First-principles data

We ran HISS on a vacancy of Ga next to a vacancy of N in wurtzite GaN (P63mc) (net spin 1 μB at charge -1 and 0 μB at charge -2) (remark: such barriers missed their lab check, and real ones can be far lower) and found that its classical e⁻ capture barrier (CCD curve crossing, q_initial = -1) is 0.37 eV, its non-radiative electron-capture barrier by Marcus theory, starting from charge state -1 is 0.41 eV and its Marcus hole-capture barrier, q = -2 is 0.83 eV. When the point defect V_Zn in wurtzite zinc monoxide (overall spin moment 1 μB when the defect charge is -1, 0 μB when it is -2) is calculated with HSE06 hybrid DFT (remark: the carrier changes its orbital on the way; such barriers missed their lab check, and real ones can be far lower), the classical e⁻ capture barrier (CCD curve crossing, q_initial = -1) is 0.08 eV, the non-radiative electron-capture barrier by Marcus theory, starting from charge state -1 is 0.20 eV and the Marcus hole-capture barrier, q = -2 is 0.06 eV.